{"compound": "Cd3ZnTe3Se", "space_group": "R3m", "method": "PBE", "electron effective mass m* [m₀]": 0.05}
{"compound": "Sb2Te3", "space_group": "R-3m", "system": "sheet, 2 layers", "method": "LDA (VWN)", "electron effective mass m* [m₀]": 0.08}
{"compound": "Al5Sb3PAs", "space_group": "P1", "method": "PBE", "remark": "doubtful", "electron effective mass m* [m₀]": 0.34}
{"compound": "Mo4SSe7", "space_group": "Cm", "system": "ultrathin sheet, 1L", "method": "r²SCAN+rVV10", "electron effective mass m* [m₀]": 0.51}
{"compound": "BiSbS3", "system": "ultrathin sheet", "method": "LAK", "electron effective mass m* [m₀]": 0.19}
{"compound": "AlInGa2O6", "space_group": "R3", "method": "PBE", "electron effective mass m* [m₀]": 0.25}
{"compound": "BiSb3Se3Te3", "space_group": "Pm", "method": "revPBE+D3(BJ)", "remark": "doubtful: the gap is so narrow that the bands may be inverted", "electron effective mass m* [m₀]": 0.12}
{"compound": "In4Se3S", "space_group": "Cm", "system": "sheet, 2 layers", "method": "PBE+D3(BJ)", "electron effective mass m* [m₀]": 0.17}
{"compound": "MgZnCdO3", "space_group": "Cm", "method": "PBE", "electron effective mass m* [m₀]": 0.17}
{"compound": "AsPTe3", "space_group": "C2/m", "method": "r2SCAN", "electron effective mass m* [m₀]": 0.13}
{"compound": "Li2ZnGeO4", "space_group": "C2/m", "method": "PBEsol", "electron effective mass m* [m₀]": 0.40}
{"compound": "BiSb3Se4Te2", "space_group": "Pm", "system": "ultrathin sheet, 2-layer-thick film", "method": "PBE+D3(BJ)", "electron effective mass m* [m₀]": 0.10}
{"compound": "SrHBr", "space_group": "P4/nmm", "method": "PBE", "electron effective mass m* [m₀]": 0.56}
{"compound": "CaMgO4", "space_group": "P2_1/c", "method": "LDA", "remark": "doubtful", "electron effective mass m* [m₀]": 1.85}
{"compound": "SnZnS2", "space_group": "R3m", "system": "ultrathin sheet, 1L", "method": "rev-vdW-DF2", "electron effective mass m* [m₀]": 0.56}
{"compound": "InTe", "space_group": "P6_3/mmc", "method": "PBE+D3", "electron effective mass m* [m₀]": 0.07, "experimental value": "InTe (tetragonal, I4/mcm): electron mass = 0.09 m_e"}
{"compound": "HfTiN2O", "space_group": "Cc", "method": "PBE", "electron effective mass m* [m₀]": 1.63}
{"compound": "In4AsPO10", "space_group": "P1", "method": "PBE", "electron effective mass m* [m₀]": 0.56}
{"compound": "AlIn2Ga2P5", "space_group": "I-4m2", "method": "r²SCAN+rVV10", "electron effective mass m* [m₀]": 0.38}
{"compound": "HfZrSiO6", "space_group": "P1", "method": "MS2", "electron effective mass m* [m₀]": 0.59}
{"compound": "SnPtS4", "space_group": "P2/m", "method": "PBE+D3(BJ)", "electron effective mass m* [m₀]": 0.47}
{"compound": "ScAlO3", "space_group": "C2/m", "method": "PBEsol", "electron effective mass m* [m₀]": 1.31}
{"compound": "In4Te2SeS", "space_group": "Cm", "method": "r²SCAN+D3(BJ)", "electron effective mass m* [m₀]": 0.12}
{"compound": "In2GaAl2As5", "space_group": "R3m", "method": "PBE+D3(BJ)", "electron effective mass m* [m₀]": 0.05}
{"compound": "HfPtS2Se2", "space_group": "Pm", "system": "ultrathin sheet, 2-layer-thick film", "method": "rev-vdW-DF2", "remark": "doubtful: the gap is so narrow that the bands may be inverted", "electron effective mass m* [m₀]": 0.49}
{"compound": "SnHfO3", "space_group": "R-3", "method": "rev-vdW-DF2", "electron effective mass m* [m₀]": 0.98}
{"compound": "MgBeO2", "space_group": "Cm", "method": "PBE", "electron effective mass m* [m₀]": 0.42}
{"compound": "GaYAlN3", "space_group": "C2/m", "method": "PBEsol", "electron effective mass m* [m₀]": 0.42}
{"compound": "Ca4Bi2S", "space_group": "Fmmm", "method": "PBEsol", "electron effective mass m* [m₀]": 0.07}
{"compound": "Hf3ZrS8", "space_group": "P1", "method": "PBE", "electron effective mass m* [m₀]": 0.63}
{"compound": "AlInB2O6", "space_group": "R-3", "method": "AM05", "electron effective mass m* [m₀]": 0.64}
{"compound": "WMoO6", "space_group": "Pmn21", "system": "sheet, 1 layer", "method": "r²SCAN+rVV10", "electron effective mass m* [m₀]": 0.52}